Calculated properties

With ωB97X-D3(BJ), we obtain for the gas-phase addition pathway from Nb((CH$_{3}$)$_{3}$CN)(N(CH$_{3}$)$_{2}$)3 + N$_{2}$H$_{4}$ to Nb((CH$_{3}$)$_{3}$CNH)(N(CH$_{3}$)$_{2}$)3(NH$_{2}$NH) a Hirshfeld charge on the Nb in the product of 0.82 e.